First-principles data

Calculations on half-Heusler MgNiSb (F-43m) (r2SCAN structure) with r2SCAN + Boltzmann transport with a constant mean free path (remark: this method missed its lab check) yield an ordinary weak-field Hall coefficient at 295 K (negative if electron-like) of 2.18 ×10⁻¹⁰ m³/C.
With optB88-vdW//rev-vdW-DF2, we obtain for BH2 on Rh(111) (remark: the same calculation in rev-vdW-DF2 missed its lab check) a formation energy (against BH3(g) and H2(g)) of -2.11 eV.
With GGA-PBEsol, we obtain for a single W adatom on Ru(0001) with In in a quarter of its top layer (remark: not checked against measurements; the added element's arrangement is assumed) a hopping diffusion barrier in the easiest direction of 2.343 eV and a barrier for exchange with a surface atom of 2.517 eV.
Calculations on tricarbonyl(cycloheptatriene)molybdenum adsorbed on a full inhibitor layer of butylphosphonic acid (bound by BuPO3H2 + OH* → PC4H10O3* + H2O; 5.4 per nm²) on amorphous Al2O3 with 7.2 OH per nm² (1.11 nm² cell, gas at 10 Pa) with transition-state theory on optB88-vdW//r2SCAN+rVV10 (remark: not checked against measurements; one patch of a glass that a learned potential made; the reference layer relaxed to a lower form; the slab has a lower form; with estimated vibrations) yield a log10 of the equilibrium fractional coverage by the intact molecule, ignoring reactions (250 °C) of -5.7.
With harmonic transition-state theory on optB88-vdW//rev-vdW-DF2, we obtain for the elementary step CH2NCH* + * → CH2N* + CH* on tetragonal MoSi2(112) with Si termination (remark: the same calculation in rev-vdW-DF2 missed its lab check on barriers; the surface itself rearranges) a log10 of the forward rate constant in s⁻¹ (200 °C) of -0.5, a log10 of the forward rate constant in s⁻¹ (300 °C) of 1.9, a log10 of the forward rate constant in s⁻¹ (400 °C) of 3.6 and a log10 of the backward rate constant in s⁻¹ (300 °C, per site at unit coverages) of -4.0.
With CCSD(T)//ωB97X-D3(BJ), we obtain for F atom loss from gaseous SeOF4 to form SeOF3 (remark: not checked against measurements) a bond dissociation energy at 0 K of 3.28 eV.
Calculations on the MeOH adsorbate on a clean AlN(10-10) surface (coverage 1.08 per nm², reacted: split into CH3O (on Al) and H (on N), 1 O-H bond opened) with RPBE-D3//r2SCAN+rVV10 (remark: not checked against measurements; other products may be lower) yield a reactive adsorption energy from the gas (negative if exothermic) of -2.81 eV.
With B2GP-PLYP-D3(BJ)//ωB97X-D3(BJ), we obtain for dissociative electron capture by ZrCl3(NH2) in the gas phase giving ZrCl3 + NH2⁻ (remark: not checked against measurements) a thermochemical threshold energy at 0 K of 3.63 eV.